## zircon-type ZrSiO<sub>4</sub>, Pb<sub>Zr</sub>
DD-RSH-CAM results
remark: this charge state isn't settled
closest lead–oxygen distance, charge state +2: 2.08 Å
off-centre displacement of the Pb atom at charge +2: 0.27 Å
closest lead–oxygen distance, charge state +1: 2.09 Å
off-centre displacement of the Pb atom at charge +1: 0.15 Å
closest lead–oxygen distance, charge state 0: 2.16 Å
off-centre displacement of the Pb atom at charge 0: 0.00 Å